GaSb3N3As (P3m1) by PET-OMAD-S (machine-learned potential) (remark: doubtful: the cell is unstable against strain in DFT) => K_0 52 GPa
La-Ni-Ga compound La2NiGa3 (Pmm2, no. 25) by GGA-PBEsol => polycrystalline longitudinal sound velocity 4.081 km s⁻¹, transverse elastic wave velocity in the polycrystal 2.128 km s⁻¹, Debye characteristic temperature from elastic data 254.5 K
V-Cr-Mo compound V3CrMo (Cmcm, no. 63) by vdW-DF-cx (remark: doubtful: it includes the strain energy of another functional's geometry) => mixing energy relative to V3Cr2 and V3Mo2 in the I4/mmm structure 21.34 meV/atom
lanthanum nitride (La4N3) (Pm-3m, no. 221) by optB88-vdW => calculated VBM–CBM gap 0.00 eV
Ta2CoAl3 (R-3m) by HSE => mean atomic volume 14.5 Å³ per atom
MgCdZn4Se2Te4 (C222), +1.2% shear strain between [100] and [010] by r²SCAN => mean nearest-neighbour (NN) spacing 2.598 Å, distance from zinc to the closest atom in its first coordination shell 2.515 Å, maximum first-shell bond length around zinc 2.639 Å
O1-nickel dioxide, -0.75% uniaxial strain along [1-100] by r²SCAN+D3(BJ) => strain energy 0.652 meV/atom, axial stress under uniaxial loading (tensile positive) -2.667 GPa
GeSi (P4/nmm), on the lattice of PdSi by GGA-PBEsol => mean nearest-neighbour (NN) spacing 2.467 Å, mean bond length between the Ge site and its 6 nearest neighbours 2.481 Å